DFT results

Crystal; Symmetry; Method; Energy of formation [eV/atom]
monoclinic CuPt2S4; P2/m; hybrid DFT (HSE06); -0.45
hexagonal SnTaS2; P63/mmc; r2SCAN+rVV10; -0.97